Simulation summary

* trigonal BrCaSi in P-3m1: DFT-PBE net spin moment 0.0 Bohr magnetons per atom
* tetragonal ordered PtSe0.25S0.75 in P-42m, temperature: 300: Boltzmann equation in PET-MAD, on a structure that the potential relaxed and DFT didn't MLIP-BTE ⟨κ_lat⟩ at 300 K 43.39 W/mK, κph at 300 K along the most thermally conductive direction, from the BTE using a machine learning potential (MLP) 44.79 W/mK, lowest directional lattice thermal conductivity at 300 K from the Boltzmann transport equation with a machine-learning interatomic potential 40.6 W/mK, max-to-min anisotropy ratio of the phonon thermal conductivity at 300 K from BTE calculations with a machine-learned force field 1.10, Tr(κL)/3 of the isotope-pure crystal at 300 K from the phonon Boltzmann equation with an ML interatomic potential 44.39 W/mK, mean frequency-normalised phonon linewidth at 300 K from MLIP-based Boltzmann transport 0.3 %
* Ti2CdC in P63/mmc: r2SCAN+rVV10 V/N 15 Å^3/atom
* cubic H6NaPbRh in F-43m: DFT (r2SCAN) heat of formation -0.2 eV per atom
* Hf3TcCl2 in P4mm: DFT (r2SCAN) ħω_p (minimum over directions) 0.46 eV, largest plasma energy ħω_p along any direction 3.16 eV, rms Fermi velocity 2.92 10⁵ m/s, ρ0λ 23.8 10⁻¹⁶ Ω m², minimum ρλ over the transport axes 16.1 10⁻¹⁶ Ω m², ρ × λ (worst-case axis) 637.6 10⁻¹⁶ Ω m²
* tetragonal Ba2ORbSb in P4/mmm: r2SCAN+rVV10 heat of formation -1.7 eV per atom
* orthorhombic K2NaO3Sc in Cmme: r2SCAN+rVV10 net spin moment 0.0 Bohr magnetons per atom
* orthorhombic C3TaTi2 in Immm: DFT (r2SCAN) density 8.26 g/cc, formation energy ΔEcp relative to the most competing phases -4 meV/atom, cohesive energy per atom 7.65 eV per atom, density of states at the Fermi level 0.25 per eV per atom
* orthorhombic HHfZr in Cmme, element: H: PET-MAD, harmonic (on a structure that the potential relaxed and DFT didn't) frequency of the softest zone-centre optic mode with a machine-learning interatomic potential (negative when imaginary) 86 cm-1, highest Γ-point phonon frequency without LO-TO splitting (machine-learning potential) 1430 cm-1, phonon ω_min over cell-doubling q (ML potential, < 0 if imaginary) 66 cm-1, frequency of the most unstable phonon mode with a machine-learned interatomic potential (negative, or 0 if all modes are stable) 0 cm-1, MLIP maximum phonon frequency 1483 cm-1, first moment of the normalised phonon DOS from a machine-learned potential 537 cm-1
* rhombohedral BeLiP in R-3m: G₀W₀@r2SCAN calculated G0W0+SOC direct band gap 3.40 eV, calculated G₀W₀+SOC gap difference Eg(direct) − Eg(fundamental) 1.27 eV
* tetragonal Ba2O4Rh in I4/mmm: r2SCAN, for the best-conducting or the mean polarisation lowest plasmon energy for the most conductive or the average polarisation 1.15 eV
* Li2Br3O2(ClO2) in Cm: r2SCAN+rVV10 density 2.92 g/cc, cohesive energy per atom 2.63 eV per atom
* orthorhombic GaHLa in Cmcm: DFT (r2SCAN) net spin moment 0.0 Bohr magnetons per atom
* orthorhombic BaMg2S3 in Cmc21: DFT (r2SCAN) V/N 27 Å^3/atom
* SrAlSiH in P-3m1: r2SCAN+D3 V/N 19 Å^3/atom
* orthorhombic GePtTe in Pca21: r2SCAN+rVV10 density 10.61 g/cc, formation energy ΔEcp relative to the most competing phases 9 meV/atom, cohesive energy per atom 4.73 eV per atom